First-principles data

Crystal  Symmetry  Functional  Result
SnHgCu2Se3S  Cm, no. 8  DFT-r2SCAN  formation energy of the most stable exchange antisite pair 0.17 eV
AgCr3O8  C2/m  DFT-HSE06  average volume per atom 14.1 Å³ per atom